First-principles data

[PBEsol] α-quartz SiO2 [P3221], +2.4% biaxial strain in the (0001) plane, other dimensions held: total (electronic + ionic) dielectric constant = 4.5 [measured: unstrained SiO2 (quartz, P3121): static permittivity = 4.68 (single crystal)]
[PBE] NaKCl2 [P-3m1, trigonal], +1.5% biaxial strain in the (0001) plane, other dimensions held: total (electronic + ionic) dielectric constant = 6.9
[PBEsol] wurtzite carborundum, at 5 GPa: total (electronic + ionic) dielectric constant = 10.5 [measured: SiC (4H, P63mc) at ambient pressure: static permittivity = 10.1 (298 K)]
[PBEsol] Sr2CaF6 [Immm], +3.6% biaxial strain in the (001) plane, other dimensions held: total (electronic + ionic) dielectric constant = 11.0
[PBEsol] ZrSiC2 [P63mc, hexagonal], +2% biaxial strain in the (0001) plane (remark: doubtful): total (electronic + ionic) dielectric constant = 19.4
[r2SCAN+D3(BJ)] Ga2InP3 [I-4m2, tetragonal]: total (electronic + ionic) dielectric constant = 11.8
[PBE+D3] cubic cadmium difluoride, on the lattice of CaF2: total (electronic + ionic) dielectric constant = 9.1 [measured: unstrained CdF2 (fluorite, Fm-3m): static permittivity = 8.33 (298 K)]
[PBEsol] CaNa2OF2 [P4/mmm, tetragonal], -0.5% biaxial strain in the (001) plane: total (electronic + ionic) dielectric constant = 6.0